Computed values

HfTeSe (P2/m), temperature: 300, bands: hse06, doping: 20 by Boltzmann transport in two models of scattering (r²SCAN's bands fitted to HSE06's, with spin-orbit coupling) → two-signed Seebeck coefficient at 300 K 110 μV/K
HfTeS (C2/m), temperature: 300, bands: hse06, doping: 20 by Boltzmann transport in two models of scattering (r²SCAN's bands fitted to HSE06's, with spin-orbit coupling) → two-signed Seebeck coefficient at 300 K 13 μV/K